Formula  System  Functional  Remark  Result
H$_2$S on GaN(0001) covered by F at three-quarters of a monolayer, counted per top Ga atom  adsorbed as the whole molecule, 0.95 per square nanometre  r²SCAN+rVV10  the slab has an unscreened polarization field; a bond of the surface opens  shortest adsorbate–surface S–Ga distance 2.37 angstrom; shortest H···F hydrogen-bond distance (adsorbate S-H donor) 1.74 angstrom; largest Δd(S-H) on adsorption 0.031 angstrom
EtSH adsorbed on hydroxylated β-Ga2O3(010), with 5.8 terminal OH and 5.8 bridging OH per nm²  adsorbed as the whole molecule, 0.73 per square nanometre  r²SCAN+rVV10  -  shortest adsorbate–surface S–Ga distance 2.60 angstrom; shortest H···O hydrogen-bond distance (adsorbate S-H donor) 1.96 angstrom; largest Δd(S-H) on adsorption 0.018 angstrom